DFT results

Crystal	Space group	System	Functional	Remark	Result
monoclinic hafnium oxide	-	S_O–C_O	DFT (r2SCAN)	the host may rearrange around C_O–S_O(+8); C_O–S_O(+8) may not be converged; C_O–S_O(+6) may not be converged; a level of C_O–S_O may be missing	(8+/6+) level relative to the valence band maximum -0.09 eV
collinsite (Ca2Mg(PO4)2·2H2O)	-	O_i center	r2SCAN with HSE06 band edges	-	number of unpaired spins in charge state +1 1; number of unpaired spins in charge state 0 0.00; number of unpaired spins in charge state -2 0.00
BaMg5Bi4	P-3m1	(10-12) surface, ending in Mg over Mg and Bi, from the bulk band edges	r2SCAN+rVV10	-	IP 3.7 eV
Bi3Cl7S	P3m1	-	r2SCAN+rVV10	-	work function difference ΔΦ between the two faces of the monolayer 0.07 eV; layer thickness z_max − z_min from atomic coordinates 3.22 Å; single-layer strain on separation from the parent crystal 0.0 %; interlayer d-spacing of the bulk 5.98 Å; shortest interlayer contact distance d_min 3.62 Å
ordered Mg0.75Zn0.25Te	P-43m	H_i center	hybrid DFT (HSE06)	-	(1+/1−) level relative to the valence band maximum 1.40 eV; (1+/1−) level's depth below the conduction band minimum 1.42 eV
ZnBeGe2N4	I-4	Ge vacancy, site 2d at 0 0.5 0.75	hybrid DFT (HSE06)	further charges may be stable	(4+/2+) level relative to the valence band maximum 0.39 eV; (4+/2+) level's depth below the conduction band minimum 3.43 eV; (2+/1+) level relative to the valence band maximum 1.09 eV; (2+/1+) level's depth below the conduction band minimum 2.73 eV; (1+/0) level relative to the valence band maximum 1.78 eV; (1+/0) level's depth below the conduction band minimum 2.05 eV
zinc-blende cadmium telluride	-	migration of the Ca interstitial, q=+2	RPA+ on HSE06's orbitals	this method missed its lab check	migration barrier in all three dimensions 1.08 eV
Ca7Ge3H3Li	Pnma	Ge_i center	r2SCAN with HSE06 band edges	-	zero-phonon line for electron capture in charge state +1 0.92 eV; relaxation energy for electron capture in charge state +1 0.24 eV; average vibrational quantum for electron capture by a centre of charge +1 33 meV; lower-bound estimate of the Huang–Rhys parameter S for electron trapping in charge state +1 7.4; classical barrier for electron capture by multiphonon emission at a center of charge +1 0.47 eV; PL band maximum ħω_max for radiative capture of a CBM electron in charge state +1 0.68 eV